First-principles data

Calculations on the (001) Y6CoCu5 surface in Immm (film thickness 21.6 Å) with DFT (LDA) yield a workfunction of 3.46 eV. Calculations on the (110) surface of ScMnRh2 in Fm-3m (6.5 Å film) with DFT-HSE06 yield a workfunction of 4.08 eV. With DFT-HSE06, we obtain for the (11-20) WTi2SiC4 surface in P3m1 (film thickness 8.1 Å) (remark: doubtful: this k-mesh is coarse for a metal) a workfunction of 3.91 eV. With r²SCAN-L, we obtain for the (110) surface of RuPd5GeSi2 in Amm2 (6.9 Å film) a workfunction of 4.54 eV. With DFT-PBEsol, we obtain for a slab cut parallel to the (110) plane of CoPt5 (thickness ≈ 8 Å, indexed as {100} in the underlying cubic cell, Ir substituted for the outermost Co) a workfunction of 5.71 eV. With DFT-HSE06, we obtain for the (11-20) CoNi3 surface in P-6m2 (film thickness 6.1 Å) (remark: doubtful: the cells may be in different spin or electronic states, so their differences needn't come from the stated change) a workfunction of 4.24 eV. Calculations on the (100) MoP2 surface in Cmc2_1 (film thickness 9.4 Å) with MS-PBEl yield a workfunction of 4.14 eV. Calculations on the (100) Co3Pt3Ni2 surface in Immm (film thickness 7.3 Å) with DFT-PBEsol yield a workfunction of 5.11 eV. With r²SCAN+rVV10, we obtain for the (110) TaMn2Ge surface in Fm-3m (film thickness 8.3 Å) a workfunction of 4.61 eV. With HSEsol, we obtain for the (100) surface of BaSn2Ge2 in I4/mmm (7.4 Å film) a workfunction of 3.60 eV. With DFT-r2SCAN, we obtain for a slab cut parallel to the (101) plane of Sc2O (around 12 Å in thickness) a workfunction of 3.11 eV. With HSEsol, we obtain for the (101) Co3Si surface in I4/mcm (film thickness 4.0 Å) (remark: doubtful) a workfunction of 4.52 eV. Calculations on a slab cut parallel to the (110) plane of MgScZr2 (~9 Å thick, outermost Mg replaced by Cd) with DFT-PBEsol yield a workfunction of 3.57 eV. With r²SCAN+SOC, we obtain for the (11-20) surface of Hf2ZnN in R-3m (4.8 Å film) a workfunction of 3.71 eV. Calculations on a niobium substitutional on tungsten (Nb_W) (6-fold site) in a sheet of WSTe (1-in-12 replacement) with r²SCAN+D3(BJ) (remark: doubtful) yield a workfunction of 5.14 eV. Calculations on a slab cut parallel to the (311) plane of NiSi2 (~15 Å thick, outermost Si replaced by Al) with DFT-HSE06 yield a workfunction of 4.82 eV. Calculations on the (110) Ti3AlO surface in Cmcm (film thickness 11.6 Å) with HSEsol yield a workfunction of 3.47 eV. Calculations on the (010) HfNb2MoC4 surface in C2/m (film thickness 4.7 Å) with DFT-r2SCAN yield a workfunction of 3.93 eV. With MS0, we obtain for the (110) TaNbMoMn surface in P4mm (film thickness 13.2 Å) (remark: doubtful: the cells may be in different spin or electronic states, so their differences needn't come from the stated change) a workfunction of 4.52 eV. Calculations on the (100) Ag8Ge surface in I4/mmm (film thickness 12.9 Å) with DFT-r2SCAN yield a workfunction of 4.11 eV. With vdW-DF-cx, we obtain for the (110) TaCuZn2 surface in P4mm (film thickness 7.9 Å) a workfunction of 3.90 eV. With DFT-r2SCAN, we obtain for the (110) surface of CaZn2Al2 in P4/nmm (6.2 Å film) a workfunction of 3.76 eV. Calculations on the (10-10) Mn5Rh surface in P-62m (film thickness 3.8 Å) with DFT-PBEsol (remark: doubtful: the cells may differ in a second way, such as a distortion that only some of them made, so their differences needn't come from the stated change) yield a workfunction of 3.68 eV. With DFT (LDA), we obtain for the (11-20) Pt2NiCuAl6 surface in P3m1 (film thickness 8.3 Å) a workfunction of 4.78 eV.